First-principles data

formula & symmetry & case & theory & remark & axial ⁹¹Zr hyperfine coupling b (A∥ = a + 2b) [MHz] \\
\hline
HfZrO$_{4}$ & Pc & pair made of a N substitutional on O and an Al substitutional on Hf, polar orthorhombic phase, Hf and Zr in alternate (001) planes, charge +1, spin 1/2, on the O site with 2 Hf and 1 Zr at a mean 2.11 Å, about C1 symmetry, nucleus: Zr with 6 O at 2.03 to 2.22 Å and 1 N at 2.36 Å, 2.36 Å from the atom with the most spin & PBEsol on HSE06 geometries & the isotropic part lacks core polarization & 0.36 \\
monoclinic ZrO$_{2}$ & P2$_{1}$/c & pair made of a Sc substitutional on Zr and a F substitutional on O, charge +1, spin 1/2, on the O site with 3 Zr at a mean 2.09 Å, about C1 symmetry, nucleus: Zr with 7 O at 2.05 to 2.24 Å, 2.19 Å from the atom with the most spin & HSE06 & the isotropic part lacks core polarization & 0.64 \\